Q: What does LDA give for bismuth dioxide [C2/c] (remark: doubtful)?
A: The hole mass (harmonic mean over directions) is 2.000 m_e.

Task: estimate the BEEF-vdW result for CuGeF6 [P-3].
Answer: spin polarisation near the Fermi level -21.85 % and largest spin moment on one atom 0.968 μB

Q: What does rSCAN give for Hg3SnSeTe3 [R3m] (remark: doubtful: it includes the strain energy of another functional's geometry)?
A: The formation energy is -0.15 eV/atom.

Q: What does PBEsol give for CuYS2 [P-4m2] (remark: doubtful: the cell is unstable against strain in DFT)?
A: The elastic constant C11 is 101.8 GPa, the elastic constant C12 is 54.05 GPa, the elastic constant C13 is 62.22 GPa, the elastic constant C33 is 67.49 GPa and the elastic constant C44 is -11.41 GPa.

Q: What does r2SCAN give for TaMo7 [P4/mmm] (-2.4% uniaxial strain along [110], other dimensions held)?
A: The mean distance to the nearest neighbour is 2.719 Å, the shortest distance from Mo to its first shell of neighbours is 2.713 Å and the longest distance from Mo to its first shell of neighbours is 2.736 Å.

Task: estimate the PBEsol result for CdMnOS [P4/nmm] (at the lattice parameters of CdCoOS).
Answer: reflectance at 589 nm 31.20 %, refractive index at 589 nm 1.817, extinction coefficient at 589 nm 1.621, refractive index at 193 nm 1.575 and extinction coefficient at 193 nm 1.428

Q: What does vdW-DF-cx give for HgPbS2 [P-4m2]?
A: The formation energy is -0.23 eV/atom.

Task: estimate the LDA result for PdNi2In [I-4m2].
Answer: density of states within about 0.2 eV of the Fermi level 1.233 states/eV per atom and mean Fermi velocity 2.175 10⁵ m/s